DFT results

formula; system; method; remark; result
α-cristobalite SiO2(101) slab terminated with chlorine at 4.9 atoms/nm²; (cyclopentadienyl)tris(dimethylamido)hafnium adsorbed, lateral cell area 1.63 nm², under 10 Pa of gas; transition-state theory on r2SCAN+rVV10; not checked against measurements; lg θeq for molecular adsorption at 250 °C, with no reactions considered -9.3
NH-functionalized TiN(111) with all sites of the next N plane taken by NH; tetrakis(ethylmethylamido)hafnium adsorbed, in-plane cell area 1.47 nm²; transition-state theory on r2SCAN+rVV10; not checked against measurements; "molecular desorption activation energy from the local Arrhenius slope at 250 °C 0.91 eV; log10 of the desorption prefactor of the molecularly adsorbed species in s⁻¹ at 250 °C 19.8; log10 of the molecular desorption rate constant in s⁻¹ at 150 °C 8.9; log10 of the molecular desorption rate constant in s⁻¹ at 250 °C 11.0; log10 of the molecular desorption rate constant in s⁻¹ at 350 °C 12.4"
clean Ru(0001) surface; "reaction Ru(tmm)(CO)3 → Ru(tmm)(CO)2* + CO* (Ru(tmm)(CO)3 = tricarbonyl(trimethylenemethane)ruthenium) at a full inhibitor layer of diethyl disulfide (bound by Et2S2 → 2 C2H5S*; 2.5 per nm²), in-plane cell area 1.57 nm²"; optB88-vdW//r2SCAN+rVV10; "not checked against measurements; the inhibitors move aside, over an unknown barrier"; adsorbed-product state energy with respect to the isolated reactants -0.95 eV
amorphous HfO2 surface with an OH density of 6.7 nm⁻²; "reaction O-[C3H9Si]* + LaCp3 → O-La(C5H5)2* + [C3H9Si]C5H5 (LaCp3 = tris(cyclopentadienyl)lanthanum) at a full inhibitor layer of (dimethylamino)trimethylsilane (bound by SiMe3(NMe2) + H* → SiC3H9* + C2H7N; 2.5 per nm²), in-plane cell area 1.19 nm²"; rev-vdW-DF2//r2SCAN+rVV10; "not checked against measurements; one patch of a glass that a learned potential made"; "transition-state energy relative to the separated reactants 2.15 eV; ETS − EIS, with the adsorbed state as initial state (IS) 3.09 eV; adsorbed-product state energy with respect to the isolated reactants 0.57 eV; overall reaction energy, separated reactants to separated products 0.48 eV"
bare Cu(111); "tricarbonyl(1,3-cyclohexadiene)ruthenium adsorbed on a full inhibitor layer of butanethiol (bound by BuSH → C4H9S* + ½ H2; 6.1 per nm²), less one molecule per cell,, 1.48 nm² cell"; optB88-vdW//r2SCAN+rVV10; not checked against measurements; molecular ΔE_ads (negative for binding) -0.80 eV
clean Mo(110) surface; "Mo(CO)6 adsorbed on a full inhibitor layer of N,N-dimethylaniline (bound by PhNMe2 → C8H10N* + ½ H2; 2.0 per nm²), in-plane cell area 1.54 nm²"; r2SCAN+rVV10; not checked against measurements; molecular ΔE_ads (negative for binding) -0.62 eV
Si(100)-(2×1):NH2,H (one pair per dimer, NH2 confined to one side of the dimer row); "reaction [C4H9S]* + MoO2Cl2 → Cl* + [C4H9S]MoO2Cl at a full inhibitor layer of butanethiol (bound by BuSH + NH2* → C4H9S* + NH3; 3.4 per nm²), lateral cell area 1.18 nm², under 10 Pa of gas"; transition-state theory on r2SCAN+rVV10; "not checked against measurements; an unconfirmed saddle; with estimated vibrations"; "lg(r_net / s⁻¹) per site, competing pathways excluded, T = 250 °C -11.3; lg(r_net / s⁻¹) per site, competing pathways excluded, T = 400 °C -9.3; lg(r_net / s⁻¹) per site, competing pathways excluded, T = 550 °C -8.0"
β-Si3N4(0001) functionalized with Si-H (6.0 nm⁻²) and NH (6.0 nm⁻²); reaction Ru(dmbd)(CO)3 → Ru(dmbd)(CO)2* + CO (Ru(dmbd)(CO)3 = tricarbonyl(2,3-dimethylbutadiene)ruthenium), lateral cell area 1.50 nm², under 10 Pa of gas; transition-state theory on optB88-vdW//r2SCAN+rVV10; not checked against measurements; decadic logarithm of the rate constant for release of the gaseous product from the surface in s⁻¹ at 250 °C 13.0
fluorine-functionalized amorphous Al2O3 at a coverage of 7.2 F/nm²; "reaction F* + HfCl4 → Cl* + HfFCl3 at a full inhibitor layer of (dimethylamino)trimethylsilane (bound by SiMe3(NMe2) → SiMe3(NMe2)*; 0.9 per nm²), in-plane cell area 1.11 nm²"; ωB97M-V//r2SCAN+rVV10; "not checked against measurements; from a constrained structure, not a true saddle; one patch of a glass that a learned potential made; the slab has a lower form"; "transition-state energy relative to the separated reactants -0.92 eV; ETS − EIS, with the adsorbed state as initial state (IS) 0.61 eV; change in transition-state energy due to the inhibitor (inhibited − uninhibited, most favorable site on each) -0.14 eV"
bare W(110); "reaction [C2H5S]* + HfCp(NMe2)3 → NMe2* + [C2H5S]Hf(C5H5)(NMe2)2 (HfCp(NMe2)3 = (cyclopentadienyl)tris(dimethylamido)hafnium) at a full inhibitor layer of ethanethiol (bound by EtSH → C2H5S* + ½ H2; 6.1 per nm²), 1.48 nm² cell, gas at 10 Pa"; transition-state theory on rev-vdW-DF2//r2SCAN+rVV10; "not checked against measurements; from a constrained structure, not a true saddle; with estimated vibrations"; common logarithm of the forward reaction rate coefficient (per second, from the adsorbed state) at 250 °C -54.1
bare cubic TaN(100), distorted; "MoCl5 adsorbed on a full inhibitor layer of butylphosphonic acid (bound by BuPO3H2 → PC4H10O3* + ½ H2; 5.2 per nm²), 1.54 nm² cell"; rev-vdW-DF2//r2SCAN+rVV10; "not checked against measurements; its electronic state is in doubt; the adsorbed precursor is ionized, so this holds only at about one per cell; the ideal slab's distortion is peculiar to this cell"; molecular ΔE_ads (negative for binding) -1.59 eV